First-principles data

Ag2CuNiIn4 in P-6m2, 1 + 1 superlattice by PBEsol+DMFT -> maximum PM-phase persistent d-shell moment 0.110 Bohr magnetons, maximum instantaneous local moment of a d shell 0.980 Bohr magnetons, quasiparticle mass enhancement 1.203
ZrNbGa in P4/nmm by DFT-PBEsol -> enthalpy of formation -0.47 eV per atom
ZnGa2S4 in P-42m by hybrid DFT (HSE06) (remark: doubtful) -> mh* (harmonic average over directions) 0.550 m_e
NiO2, sheet, two layers, turned 180°, O over O by DFT (LDA) -> ionization energy 8.23 eV
MgAlGaSe4 in P222, superlattice period 3 + 3 by DFT-PBEsol -> enthalpy of formation -0.84 eV per atom
DyAsO4 in I41/amd by DFT (r2SCAN) -> net spin moment 0.83 μB per atom
HfZr6In in P-6m2 by N12-SX -> theoretical VBM–CBM gap 0.00 eV
VAu2 in Immm by DFT-PBEsol -> net spin moment 0.55 μB per atom
FrCsPtH2 in P4/mmm, 2 + 2 superlattice by PET-MAD-S 1.6+D3(BJ) (machine-learned potential) -> enthalpy of formation -0.36 eV per atom
C14 Nb2Co3Si by DFT (r2SCAN) -> a 4.819 angstrom, cell parameter along the c axis 7.493 angstrom, mass per unit volume 8.611 g/cm3, average distance from each atom to its closest neighbor 2.465 angstrom, avg. distance from Si to its 6 NNs 2.349 angstrom
Al3BiTe2 in I4/mmm by DFT-PBEsol -> volume per atom 24.6 A^3/atom
Cs2HfF4Br2 in C2/m by PET-MAD-S 1.6+D3(BJ) (machine-learned potential) (remark: doubtful: it relaxed to a cell whose proportions differ from the given one's by over 8%) -> enthalpy of formation -3.18 eV per atom
BiSeCl in P63mc by optPBE-vdW -> volume per atom 31.2 A^3/atom
PbCu2O3 in Pmmn by SevenNet-l3i5 (machine-learned potential) -> bulk modulus B0 31 GPa
La2CoNiCu2Si4 in P21/m, superlattice period 2 + 2 by DFT (r2SCAN) -> avg. distance from Ni to its 5 NNs 2.372 angstrom, avg. distance from Co to its 5 NNs 2.341 angstrom
CoGe in Pnma by DFT (r2SCAN) -> density of states within about 0.4 eV of the Fermi energy 0.751 states/eV per atom
Pd2NiPtSi2 in P-4m2, superlattice period 1 + 1 by DFT (r2SCAN) -> mass per unit volume 10.51 g/cm3, average distance from each atom to its closest neighbor 2.348 angstrom, a 3.657 angstrom, cell parameter along the c axis 6.179 angstrom, avg. distance from Ni to its 8 NNs 2.488 angstrom, avg. distance from Pt to its 8 NNs 2.488 angstrom
NaAgCd2In2S6 in Pc, superlattice period 2 + 2 by PET-OMat-S (machine-learned potential) -> bulk modulus B0 44 GPa
ZnCdSe2 in R3m, superlattice period 1 + 1 by Stillinger-Weber (force field) -> bulk modulus B0 60 GPa
SrLu2H8 in P4/mmm by rSCAN -> theoretical VBM–CBM gap 0.00 eV
Ti3Ag in Pm-3n by RPA@r²SCAN -> enthalpy of formation 0.06 eV per atom
Nb3Sb in Pm-3n by hybrid DFT (HSE06) -> density of states within about 0.4 eV of the Fermi energy 0.425 states/eV per atom
MgAg2SnTe4 in P-42m by DFT-PBEsol -> volume per atom 32.6 A^3/atom
LaNiSnN in P4/nmm by DFT (LDA) -> density of states within about 0.4 eV of the Fermi energy 0.425 states/eV per atom